DFT results

Task: estimate the r2SCAN with HSE06 band edges result for a Zn-on-Se antisite (ZnSe) in tetragonal ZnBeSe2 (I-42d, tetragonal) (at the chemical potential limit most favorable to the defect).
Answer: charge-state +2 formation energy (E_F at the VB maximum) 0.08 eV, charge-state +1 formation energy (E_F at the VB maximum) 1.49 eV, charge-state 0 formation energy (E_F at the VB maximum) 3.30 eV, charge-state -1 formation energy (E_F at the VB maximum) 5.74 eV, charge-state -2 formation energy (E_F at the VB maximum) 8.93 eV and charge-state -3 formation energy (E_F at the VB maximum) 12.62 eV